DFT results

## CsThCuAu3 in #156
r2SCAN results
density: 9.99 g cm⁻³
energy above the lowest-energy combination of other phases: 101 meV per atom
cohesion energy: 3.87 eV atom⁻¹
electronic density of states at the Fermi level N(EF): 0.57 per eV per atom